Computed values

gaseous Pt(NH2)3F3
functional: PBE0-D3(BJ)//ωB97X-D3(BJ)
remark: spin-contaminated
singlet–triplet gap (ET − ES): 17.1 kJ mol⁻¹

gaseous PtO(acac)2, acac: acetylacetonate
functional: r2SCAN-D4//ωB97X-D3(BJ)
singlet–triplet gap (ET − ES): 3.7 kJ mol⁻¹